Simulation summary

With r2SCAN+rVV10, we obtain for the etch step CCl4(g) → CCl3 (on 2 Ga) + Cl (on 1 Ga), where the CCl3 is held only through its Cl, with no bond from its C to the surface (CCl4 breaking its C-Cl bond) on bare GaN(10-10) slab (0.99 nm² supercell) a vibrational zero-point correction to ΔE_ads of the unreacted molecule of 0.02 eV.
Calculations on an oxygen–scandium defect pair (O(N)–Sc(Al)) in wurtzite aluminium nitride (charge 0, spin 1/2, about C1 symmetry, nucleus: Sc with 3 N at 2.02 to 2.13 Å and 1 O at 2.14 Å, part of the defect and with the most spin) with r2SCAN on HSE06 geometries (remark: transition-metal guests' couplings missed their lab check; the orbital term is left out, and may be large) yield a scandium-45 isotropic hyperfine constant of 123 MHz and a (A∥ − a_iso)/2 for the ⁴⁵Sc nucleus of 36.0 MHz.
Calculations on an O atom (bonded to 2 In and 1 Zn; 3.03 Å from the defect) at interstitial H (charge -1; as a hydroxyl; nearest metals Zn at 2.4 Å, In at 2.5 Å, Zn at 2.6 Å, In at 2.7 Å and Zn at 2.7 Å) in a-In-Zn-O (cation ratio In:Zn = 1:2) with HSE06 on r2SCAN geometries (remark: such values missed their lab check; a learned potential made the glass; it may ionize in a larger cell; metals trap two of the electrons, and in HSE06 such forms are almost never as stable as charge +1) yield a ¹⁷O QCC (C_Q) of 2.78 MHz.
Calculations on C-covered Ni2Al3(10-11) surface with Al termination (atomic C adlayer) (1.21 nm² surface supercell) with rev-vdW-DF2 yield an electron work function at a surface coverage of 0.8 nm⁻² of 4.01 eV, a Δq_Bader per adsorbate (mean, negative for electron gain) at 0.8 nm⁻² of -2.85 e, an electron work function at a surface coverage of 4.1 nm⁻² of 4.93 eV and a Δq_Bader per adsorbate (mean, negative for electron gain) at 4.1 nm⁻² of -2.79 e.
Calculations on a C atom (bonded to 3 H and N; one of 2 alike) of intact adsorbed SiMe3(NMe2) on clean (110) surface of In0.5Ga0.5As (adsorbed at a surface density of 0.69 × 10¹⁴ per cm²) with PBEsol ΔSCF on r2SCAN+rVV10 geometries (remark: not checked against measurements; the alloy is an ordered stand-in) yield a ΔEB(C 1s) relative to C bound to one N and 3 H in gaseous (CH3)3SiN(CH3)2 of -0.70 eV.
Calculations on substitutional zinc on the boron site in c-boron monoarsenide (energetically preferred configuration in each charge state) with HSE06 (remark: not checked against measurements) yield a lowest eigenvalue of the elastic dipole tensor in charge state 0 (positive for lattice expansion) of 7.9 eV, a middle principal value of the elastic dipole tensor Pij at q = 0 (positive = expands the crystal) of 16.0 eV and a maximum eigenvalue of the elastic dipole tensor Pij for q = 0 (positive = expansive) of 16.0 eV.
With HSE06 ΔSCF on r2SCAN+rVV10 geometries, we obtain for a C atom (in C2H6GaO3; bonded to 3 H and Ga) of the adsorbed product of the step O-GaMe2* + O3 → O-GaMe(OOOMe)* (earlier: GaMe3 binds at O-H and loses Me as CH4) on (101) surface of α-cristobalite SiO2 with a single-silanol density of 4.9 nm⁻² (adsorbed at a surface density of 0.61 × 10¹⁴ per cm²) (remark: not checked against measurements; the product may have lower forms) a C 1s XPS chemical shift vs. gas-phase Ga(CH3)3 (C bonded to 3 H and Ga) of 0.26 eV.
Calculations on the reaction Ir(cod)(Cp)* → Ir(cod)* + (Cp)* on Ir(111) precovered with 5.6 NH per nm² (1.61 nm² cell, cod: 1,5-cyclooctadiene) with harmonic transition-state theory on RPBE//rev-vdW-DF2 (remark: the layer has a lower arrangement that the search missed; the search may have missed a lower arrangement of the layer; the saddle is mainly another motion than the bond's breaking; may be too fast, as any rise to the separated fragments isn't counted; the reactant is unbound in this method, so this means little) yield a log10 of the forward rate coefficient in s⁻¹ at 200 °C of -13.4, a log10 of the forward rate coefficient in s⁻¹ at 300 °C of -8.8 and a log10 of the forward rate coefficient in s⁻¹ at 400 °C of -5.5.
With PBEsol ΔSCF on r2SCAN+rVV10 geometries, we obtain for a B atom (bonded to 3 F, and to N of the surface) of intact adsorbed BF3 on Si(100)-(2×1), with one NH2 and one H on each dimer, and every NH2 on the same side of the row (coverage 0.85 per nm²) (remark: its lab check passed, but had no case like this) a B 1s core-level binding energy (CLBE, from the surface's pre-adsorption vacuum level, aligned to one measured peak) of 197.97 eV.
Calculations on adsorbed CH3CH2CH3 on Co/Si-terminated CoSi2(110) with rev-vdW-DF2 (remark: this method missed its lab check on binding energies) yield a G_ads (harmonic), 10 Pa, 200 °C of 0.71 eV, a G_ads (harmonic), 10 Pa, 300 °C of 0.92 eV and a G_ads (harmonic), 10 Pa, 400 °C of 1.14 eV.
Calculations on the elementary step Si3H8* → SiH3SiH2SiH2* + H* on tetragonal MoSi2(112) (Si termination) with (CH3)3CN pre-adsorbed at 2.4 per nm² (1.65 nm² surface supercell) with harmonic transition-state theory on optB88-vdW//rev-vdW-DF2 (remark: the same calculation in rev-vdW-DF2 missed its lab check on clean surfaces' barriers) yield a log10 of the forward rate coefficient in s⁻¹ at 200 °C of 1.5, a log10 of the forward rate coefficient in s⁻¹ at 300 °C of 3.2, a log10 of the forward rate coefficient in s⁻¹ at 400 °C of 4.4, a log10 of the reverse rate constant in s⁻¹ at 300 °C, per site at unit coverages of -1.9 and a log₁₀ of the reaction probability per gas-surface collision at 300 °C, without blocking by the layer of -8.8.
With r2SCAN, we obtain for one impact of a neutral 25 eV Ar atom on adsorbate-free amorphous Al2O3 (perpendicular impact, aimed 0.79 Å laterally from an O atom lying 0.6 Å beneath the top and 0.88 Å from an Al atom 1.2 Å beneath the top, 0 K slab) (remark: not checked against measurements; one trajectory, not a mean; a learned potential made the glass) a net impact-induced energy change after slab relaxation, counting departed species at rest and taking the unimpacted slab plus free projectile as zero of 1.47 eV.
With a mean-field microkinetic model on optB88-vdW//rev-vdW-DF2 (worse than guessing on published processes), we obtain for thermal ALD of NiSi on Ni/Si-terminated NiSi(010) (axes b < a < c) from Ni(tmeda)Cl2, then Si2H6 (doses: 10 Pa for 2 s then 100 Pa for 10 s, with 5 s purges, tmeda: tetramethylethylenediamine) (remark: this model missed its lab check; growth from the precursor alone may be false; the model has no sink for the precursor's carbon, so any that stays limits growth; some by-products' volatility is assumed; saturation is unsure, as dense layers rebuild the surface; self-limited growth, off the film's composition; the amount may depend on the film's assumed reach) a net Ni gain per ALD cycle at a substrate temperature of 100 °C of 21 atoms/nm², a net Si gain per ALD cycle at a substrate temperature of 100 °C of 42 atoms/nm², a net Ni gain per ALD cycle at a substrate temperature of 200 °C of 16 atoms/nm², a net Si gain per ALD cycle at a substrate temperature of 200 °C of 33 atoms/nm², a net Ni gain per ALD cycle at a substrate temperature of 400 °C of 27 atoms/nm² and a net Si gain per ALD cycle at a substrate temperature of 400 °C of 55 atoms/nm².
With r2SCAN, we obtain for an In atom (bonded to 5 O; to 4 O without the defect; 2.71 Å from the defect) at interstitial H (charge -1; as a hydroxyl; nearest metals In at 2.4 Å, In at 2.5 Å, Zn at 2.6 Å, In at 2.7 Å and In at 2.8 Å) in a-In-Zn-O (cation ratio In:Zn = 2:1) (remark: not checked against measurements; a learned potential made the glass; it may ionize in a larger cell; metals trap two of the electrons, and in HSE06 such forms are almost never as stable as charge +1; includes a lasting rearrangement of the glass; without the cell's charged background, about 0.2 eV higher per unit of positive charge; with the core hole its sign may differ) an In 1s binding energy shift without final-state effects, relative to the In average in the defect-free film of 0.01 eV and a defect-induced initial-state shift in the In 1s binding energy of the same atom of -0.16 eV.
Calculations on a nitrogen–tungsten defect pair (N(S)–W(Mo)) in 2H-molybdenum(IV) sulfide (space group P6_3/mmc, No. 194) (2H, expt. lattice constants, q = 0, Cs defect symmetry) with r2SCAN yield a d(N–W) at the defect of 1.990 Å and a total spin magnetic moment of 1 μ_B.
With harmonic transition-state theory on rev-vdW-DF2, we obtain for the reaction Hf(N(CH3)2)3(NH3)* → Hf(N(CH3)2)2(NH3)* + N(CH3)2* on Hf/N-terminated HfN(100) (remark: this method missed its lab check on barriers) a log10 of the forward rate coefficient in s⁻¹ at 200 °C of 7.3, a log10 of the forward rate coefficient in s⁻¹ at 300 °C of 8.5, a log10 of the forward rate coefficient in s⁻¹ at 400 °C of 9.3 and a log10 of the reverse rate constant in s⁻¹ at 300 °C, per site at unit coverages of 2.8.